Computed values

- CuGdGe [P6_3/mmc]: PET-OMat-S (machine-learned potential) elastic constant C44 54.87 GPa, Poisson's ratio (Hill average) 0.237, longitudinal speed of sound in a polycrystal 4.259 km/s, transverse speed of sound in a polycrystal 2.500 km/s, elastic Debye temperature 305.2 K
- MnCa2Cl6 [R-3]: r2SCAN+rVV10 elastic constant C44 6.08 GPa, largest spin moment on one atom 4.532 μB, Poisson's ratio (Hill average) 0.267